Task: estimate the transition-state theory on optB88-vdW//r2SCAN+rVV10 (no better than guessing on published processes) result for the initial uptake of bis(2,4-dimethylpentadienyl)ruthenium after the inhibitor acetic acid (100 Pa; a layer with a one-molecule gap in each cell wherever it stays) on bare Ru(0001) versus amorphous SiO2 with 4.1 OH per nm² (precursor at 10 Pa) (remark: r2SCAN+rVV10 missed its lab check on sticking probabilities; first steps on ideal surfaces, not a film's selectivity; one patch of a glass that a learned potential made; the slab has a lower form; this approach missed its lab check on selectivity; uptake on Ru(0001) is rough; uptake on SiO2 may be too low).
Answer: log10 of the uptake rate ratio of Ru(0001) to SiO2 at 150 °C -2.4